Compound, Case, Method, Remark, "Dopant or impurity segregation energy, bulk Cu substitutional site as zero (negative if trapped) [eV]"
In at the Σ13 (320)[001] symmetric tilt grain boundary in fcc Cu, "substituting for Cu 1.7 Å from the boundary plane, one solute atom per 0.69 nm²", DFT (r2SCAN), this method missed its lab check, -0.49